## Cu (copper) (Fm-3m), (111) cleavage through a layer of substitutional As on Cu sites, As coverage 4.52 atoms nm⁻² or 1 per 4 primitive 1×1 cells, no net cell charge, cleavage through a 2.06 Å interlayer gap
r2SCAN results
remark: not checked against measurements
rigid ΔW_sep per As atom (doped minus pure crystal): -1.21 eV
theoretical cohesive strength for rigid-block separation: 16.5 GPa
relative change in peak traction with respect to the pure crystal: -26.0 %

## Rh (rhodium) (Fm-3m), (111) cleavage through a layer of substitutional As on Rh sites, As coverage 4.0 atoms nm⁻² or 1 per 4 primitive 1×1 cells, no net cell charge, cleavage through a 2.19 Å interlayer gap
r2SCAN results
remark: not checked against measurements
rigid ΔW_sep per As atom (doped minus pure crystal): -1.28 eV
theoretical cohesive strength for rigid-block separation: 28.4 GPa
relative change in peak traction with respect to the pure crystal: -17.9 %